First-principles data

When As2 Si1 Zn1 in R3m is calculated with r2SCAN+rVV10, the V/N is 21.5 Å^3/atom.

When zircon (ZrSiO4) (temperature: 300) is calculated with DFT-r2SCAN, the maximum directional lattice thermal conductivity at room temperature from the Boltzmann transport equation with r2SCAN is 23.74 W/(m·K), the κ_L (avg., isotopically pure, 300 K, r2SCAN-BTE) is 21.42 W/(m·K), the four-phonon (4ph) share of scattering among the phonons responsible for heat transport at room temperature from the Peierls–Boltzmann equation in r2SCAN is 4.0 %, the MFP below which phonons contribute 50% of κ_lat at room temperature (r²SCAN, BTE) is 52.5 nm, the r2SCAN-BTE κ_l ∥ a at room temperature is 19.65 W/(m·K) and the BTE-calculated b-direction phonon thermal conductivity κ_ph at room temperature in r2SCAN is 19.65 W/(m·K). In the lab, ZrSiO4 (I41/amd) shows a thermal conductivity of 0.0401 W/(cm K), or 4.01 W/(m K) (zircon, single crystal, in the basal plane, 318.7 K, natural crystal with some impurity).

We ran DFT-r2SCAN on Au5 Si1 Zn1 in P4/mmm and found that its V/N is 17.1 Å^3/atom.

We ran DFT-HSE06 on NiAs-type VP in P63/mmc and found that its computed E_gap is 0.00 eV.

When CaMgSn3O8 in P63mc is calculated with DFT-HSE06, the ΔE_f is -2.03 eV atom⁻¹.

We ran AMSET (on r2SCAN's bands) on In2Ga2AsP3 in C2 (wavelength: 670, thickness: 2000, diameter: 20, bias: 3, gap: HSE06, bands: semilocal) and found that its electron mobility in the photodiode is 2863.9 cm2/V·s and its mobility μ_p of holes in the photodiode material is 239.2 cm2/V·s.

We ran DFT-HSE06 on Nb2O3F3 in P2 (remark: the magnetic order is undecided) and found that its magnetic moment per atom is 0.00 Bohr magnetons per atom.

When Lu3 Na1 O9 Si2 in P21/c is calculated with DFT-r2SCAN, the shear modulus is 70 GPa and the elastic modulus (E) is 177 GPa.

We ran G0W0 from r2SCAN, with spin-orbit coupling where it matters, at 300 K on Pb1 Se6 Si2 Zr1 in P312 (start: r²SCAN, carriers: holes) and found that its G0W0 hole density-of-states effective mass is 2.34 m0.

When Li1 Mn1 O4 in Cmcm is calculated with DFT-HSE06, the computed lowest direct bandgap is 2.70 eV.

When B2 Nb2 Rh1 in P4/mnc (spin-orbit: if heavy) is calculated with DFT-r2SCAN, the electrical resistivity of a square nanowire 8 nm wide at room temperature (r2SCAN, with any SOC correction) is 136.7 μΩ-cm.

When Bi3 In1 in P4/nmm is calculated with r2SCAN+rVV10, the ρ is 8.86 g cm⁻³, the energy relative to the most stable decomposition products is 88 meV/atom, the E_coh is 2.50 eV atom⁻¹ and the density of states at the Fermi level is 0.42 per eV per atom.